First-principles data

- orthorhombic BaCoSi₂ (Pmmn): HSE06 (remark: doubtful: it includes the strain energy of another functional's geometry) ΔHf -0.34 eV/atom